DFT results

VASP (PBEsol) gives as-grown Si:B (B concentration 10^18 cm⁻³, growth at 1100 °C) (remark: in holes, at the solubility limit) a base-10 logarithm of the doping limit per cm³ of 20.08.
r2SCAN+rVV10 predicts that Na$_2$PbF$_6$ (P$\bar{3}$1m) has a volumetric mass density of 4.86 g/cc, a decomposition energy (negative if stable) of -36 meV atom⁻¹ and a cohesive energy per atom of 3.79 eV/atom.
VASP (PBEsol with hybrid band edges) gives SnSe grown in a hydrogen ambient (10^−2.5 bar, 450 °C, anion share 1) with Li at a doping level of 10^19 cm⁻³ and given a post-growth anneal at 275 °C (remark: in holes, at the solubility limit) a base-10 logarithm of the doping limit per cm³ of 19.62.
PBEsol predicts that MgAs2O6 (P-31m) has a cell volume per atom of 10.1 A^3/atom.
r2SCAN+rVV10 gives Rh$_3$PbB$_2$ (R$\bar{3}$m) an enthalpy of formation of -0.28 eV/atom.
PBEsol predicts that Cs$_2$BaW$_2$O$_8$ (R$\bar{3}$m) has a calculated E$_g$^dir of 4.91 eV.
r2SCAN+rVV10 predicts that NpO$_3$F (Cm) has a volumetric mass density of 7.02 g/cc, a decomposition energy (negative if stable) of 154 meV atom⁻¹ and a cohesive energy per atom of 5.53 eV/atom.
r2SCAN+rVV10 predicts that RaAuSb (P6$_3$/mmc) has a magnetization M of 0.00 μB per atom.
r²SCAN predicts that SmCuAs2 (P4/nmm) has an enthalpy of formation of -0.96 eV/atom.
r2SCAN+rVV10 gives the (150) face of Ca$_2$InN (Cmcm) a specific surface energy of 0.77 J/m2.
r2SCAN+rVV10 gives Sr(H$_2$PO$_2$)$_2$ (C2/c) a volumetric mass density of 2.73 g/cc, a decomposition energy (negative if stable) of 39 meV atom⁻¹ and a cohesive energy per atom of 4.36 eV/atom.
r2SCAN+rVV10 gives CsTlF2 (Pmmn) a cell volume per atom of 23.1 A^3/atom.